DFT results

a shorted capacitor of wurtzite ZnO (0001) between NiAl(110) electrodes (8 cation planes thick, CsCl-type NiAl strained to fit the film, abrupt single-domain model, at the interface that the polarization points away from) was studied in r2SCAN+rVV10 (remark: not checked against measurements), where its interfacial Zn–Al contact density (Zn in the film, Al in the electrode) equals 2.2 per nm², its shortest Zn(film)–Al(electrode) distance equals 2.79 Å and its mean contact distance d(Zn_film–Al_electrode) equals 2.79 Å.